Computed values

DFT-LDA run on (Sc, W)-codoped t-ZrO2 (P42/nmc) with dopants on 6.25% and 3.12% of cation sites, respectively, 0 GPa, Zr29Sc2WO64 quasirandom supercell, single configuration (remark: not checked against measurements) finished: calculated band gap (counting any defect levels) = 2.85 eV
ωB97X-D3(BJ) run on gas-phase ligand-exchange reaction Ti(CH3)Cl3 + SiH3N(CH3)2 → Ti(N(CH3)2)(CH3)Cl2 + SiH3Cl finished: reaction entropy at 298 K and 1 bar = 0.3 J/(mol K), zero-point contribution to the reaction enthalpy = -0.9 kJ/mol
LAK on r2SCAN geometries run on amorphous In-Zn-O with In:Zn = 1:2, Zn atom (bonded to 4 O; 2.51 Å from the defect) at interstitial H (charge +1; as a hydroxyl; nearest metals Zn at 2.4 Å, Zn at 2.5 Å, Zn at 2.5 Å, In at 2.6 Å and Zn at 2.6 Å) (remark: such values missed their lab check; a learned potential made the glass) finished: quadrupole coupling C_Q of ⁶⁷Zn = -20.6 MHz
ωB97M-V//ωB97X-D3(BJ) run on gas-phase dissociation Mg(SiMe3)2⁻ → Mg(SiMe3) + SiMe3⁻ (remark: not checked against measurements) finished: dissociation energy at 0 K = 1.86 eV
PBE0-D3(BJ)//ωB97X-D3(BJ) run on the product complex of the gas-phase protolysis MgCp2 + HCOOH → Mg(HCOO)Cp + CpH, singlet (remark: not checked against measurements) finished: enthalpy at 298 K relative to the separated reactants = -93.1 kJ/mol
r²SCAN run on Zn2SnO4 (P4122) doped with 1.5×10^21 cm^-3 Cl on O sites (3.12% substitution), periodic array of neutral dopants, site beside 3 Zn and 1 Sn, at the undoped r2SCAN lattice, site symmetry 1, no SOC (remark: the same calculation in HSE06 missed its lab check) finished: calculated change in the band gap on doping (between the host-like band edges) = 0.043 eV
r2SCAN+rVV10 on r2SCAN geometries run on interstitial metal impurity, Zn, in hydrogenated amorphous Si with 10 at.% H, q = 0, mean over supercells (remark: not checked against measurements; a learned potential made the glass; a saddle is unconfirmed; a lower path may be missing; may be too low, as a lower state was found) finished: barrier to migrate 10 Å from its lowest site = 1.90 eV
RPBE//rev-vdW-DF2 run on the reaction MoBr4* + H* → MoBr3* + HBr* on Si-terminated tetragonal MoSi2(112) precovered with 7.3 H per nm², 1.24 nm² cell (remark: the layer rearranges into a higher form than its reference, and a lower one may exist; only an estimate, as no saddle converged; the clean surface's value is doubtful) finished: energy of the transition state less that on the clean surface, both relative to the gas = 2.03 eV
LAK on r2SCAN geometries run on amorphous In-Ga oxide (In:Ga = 1:1), Ga atom (bonded to 4 O; to 5 O without the defect; 2.47 Å from the defect) at an O vacancy holding one H (charge -1; as H on metal; the missing O was bonded to 2 In and 2 Ga; nearest metals Ga at 2.3 Å, In at 2.3 Å, Ga at 2.5 Å, In at 2.7 Å and Ga at 2.8 Å) (remark: such values missed their lab check; a learned potential made the glass; it may ionize in a larger cell; metals trap two of the electrons, and in HSE06 such forms are almost never as stable as charge +1) finished: quadrupole coupling C_Q of ⁷¹Ga = 34.6 MHz
r²SCAN run on SiO2 (#136), rutile-type, [001] uniaxial tension, all other stress components relaxed (remark: past the first instability in r2SCAN) finished: true tensile stress (at 32.5% tensile strain) = 63.6 GPa
r2SCAN with a full core hole run on non-crystalline In–Ga–Zn oxide with [In]:[Ga]:[Zn] = 2:3:1, O atom (of a hydroxyl; neighbours Ga at 1.85 Å (which has 4 O), In at 2.21 Å (6 O); H at 1.000 Å; 1.0 Å from the defect) at interstitial H (charge +1; as a hydroxyl; nearest metals Ga at 2.4 Å, In at 2.6 Å, In at 2.9 Å, Zn at 3.0 Å and Ga at 3.1 Å) (remark: such values missed their lab check; a learned potential made the glass; includes a lasting rearrangement of the glass) finished: shift of the onset of the O K-edge absorption (relative to the same atom without the defect) = 2.31 eV, shift of the centroid of the O K-edge absorption (relative to the same atom without the defect) = 1.58 eV
r2SCAN-D4/SMD//B3LYP-D4 run on Si-Si bond breaking by HF in the presence of H3O⁺ in water for silicon modeled as a SiHF2-SiH3 cluster, 3 extra explicit H2O, [preassociated etchant] = 1 M, associative mechanism (remark: this method missed its lab check) finished: Gibbs energy barrier at 25 °C (largest rise from the reactants or any minimum reached first) = 107.9 kJ/mol, log10 of the Eyring rate per bond in s⁻¹ (25 °C, 1 mol/L of preassociated etchant) = -6.1
PBEsol ΔSCF on r2SCAN+rVV10 geometries run on amorphous HfO2 with a surface OH density of 6.7 nm⁻², surface O atom (bonded to Hf, and to Nb of the adsorbate; accepting an H bond from O; level with the adsorbate-free surface's top heavy atom) beside intact adsorbed NbCl5, adsorption density 0.84 nm⁻² (remark: its lab check passed, but had no case like this; one small patch, and a learned potential made the glass; a bond of the surface opens) finished: core-level O 1s binding energy (from the vacuum level of the adsorbate-free surface, calibrated to one measured line) = 535.14 eV, core-level O 1s binding-energy shift (relative to the substrate's own line) = 0.63 eV
r²SCAN run on additional Cl atom in a-Ru80P20, avg. across cells (remark: not checked against measurements; a most stable site has a host atom moved to another place, and a lower one may have been missed; a site's energy may be too low, if the glass itself settled; a learned potential made the glass) finished: zero-point correction to the solution energy at the most stable site (from Cl2 gas) = 0.03 eV, zero-point correction to the activation energy of diffusion = 0.00 eV
r2SCAN on HSE06 geometries run on wurtzite AlN (#186), (Li_Al + S_N) complex, charge 0, spin 1/2, about Cs symmetry, nucleus: N with 3 Al at 1.89 to 1.90 Å and 1 Li at 2.21 Å, with the most spin finished: quadrupole coupling eQVzz/h of ¹⁴N = 4.97 MHz, net spin on the atom (in its Voronoi cell) = 0.693 electrons
HSE run on SiO2 on (001) silicon (model 4), added F atom (bonded to 1 Si at 1.57 Å; 1.9 Å into the amorphous SiO2 from the interface) at a Si dangling bond (backed by three O) with added F (charge 0; 2.6 Å into the amorphous SiO2 from the interface) in a stack (remark: one small model of the interface) finished: intrinsic-atomic-orbital (IAO) charge of F (ground state) = -0.54 e
r2SCAN+rVV10 run on Si42C10O64 model of amorphous silicon oxycarbide containing 9 at.% carbon and no hydrogen, reaction Si-O + HBr → Si-Br + H-O of one molecule with one Si-O bond, at one typical 1.63 Å bond of the attacked SiO4 unit, leaving O shared by 2 Si with a bond angle of 134°, molecule adjacent prior to reaction (remark: the glass is a bond-switching model) finished: distance from the attacked Si to the leaving O = 1.63 Å, distance from the attacked Si to the molecule's Br = 5.59 Å, distance from the molecule's Br to the transferred H = 1.43 Å, distance from the leaving O to the transferred H = 6.56 Å
optB88-vdW//rev-vdW-DF2 run on adsorbed NH3 on a ruthenium (10-15) surface already covered with 1.8 ethylbenzene molecules per square nanometer, 1.69 nm² cell, PhEt: ethylbenzene (remark: the same calculation in rev-vdW-DF2 missed its lab check on clean surfaces; the clean surface's cell may differ in width) finished: change in adsorption energy from the clean surface (positive if weaker) = 0.38 eV
r2SCAN+rVV10 run on α-Al2O3(0001) bearing 15.3 bridging OH per nm² (hydroxylated), reaction O-H* + (O)2Ti(OiPr)2* → (O)3Ti(OiPr)* + iPrOH (later ligand exchange; following O-H* + Ti(OiPr)4 → O-Ti(OiPr)3* + iPrOH and then O-H* + O-Ti(OiPr)3* → (O)2Ti(OiPr)2* + iPrOH; the grafted Ti is bonded to two O and one OH of the surface), slab area 1.37 nm² per cell (remark: charges from the smooth valence density) finished: Bader charge of the reacting H atom at the transition state = 0.64 e, Bader charge of the reacting Ti atom at the transition state = 2.27 e
r2SCAN+rVV10//rev-vdW-DF2 run on reaction Si3H8* → SiH3SiH2SiH2* + H* on Si-terminated IrSi(011) (axes b < a < c) precovered with 2.5 CH2CHCH2 per nm², cell cross-section 1.57 nm^2 (remark: the same calculation in rev-vdW-DF2 missed its lab check on clean surfaces' barriers; it may split as it lands; the saddle has no imaginary mode on a rigid slab; the layer rearranges into a higher form than its reference, and a lower one may exist; the saddle is mainly another motion than the bond's breaking) finished: activation barrier from the adsorbed reactant = 0.66 eV
HSE06-D3(BJ)//r2SCAN+rVV10 with a ωB97M-V cluster correction run on otherwise H-covered Si(001)-2×1 with rebonded SB steps, reaction Cl* + H* → HCl(g) (recombinative desorption) at the two atoms of the upper terrace's last dimer (Ge-Cl and Ge-H), 4.73 nm² cell (remark: r2SCAN+rVV10 missed its lab check on barriers; no saddle was found) finished: activation barrier = 2.25 eV
B3LYP-D4/C-PCM run on third intermediate in the aqueous cleavage of the Ge-O bond of Ge(OGeH3)2(OH)-OGeH3 (a cluster model of GeO2) by acid hydrolysis with H3O⁺, 3 further explicit waters, etchant at 1 mol/L, associative path; at this point: adduct finished: Ge-O distance (bond to the leaving group) = 1.782 Å
r2SCAN+rVV10//rev-vdW-DF2 run on reaction AlH(CH3)2* → AlH(CH3)* + CH3* on Al/Ni-terminated NiAl(110) precovered with 3.7 (Cp) per nm², cell cross-section 1.64 nm^2 (remark: the same calculation in rev-vdW-DF2 missed its lab check on clean surfaces' barriers; the barrier may be far too high, as the path may not begin at the reactant's lowest pose) finished: reverse activation barrier from the separately adsorbed products = 0.07 eV
DD-PBE0 on HSE06 geometries run on HfZrO4 (Pc), Sr on Hf's site next to W on Hf's site, polar orthorhombic phase, Hf and Zr in alternate (001) planes, charge -2, spin 1, about C1 symmetry, nucleus: Zr with 7 O at 2.04 to 2.25 Å, 3.43 Å from the atom with the most spin (remark: hardly checked against measurements for such a metal; the isotropic part is numerically unsure by about 3 MHz; the isotropic part lacks core polarization) finished: isotropic ⁹¹Zr hyperfine coupling a = -5.92 MHz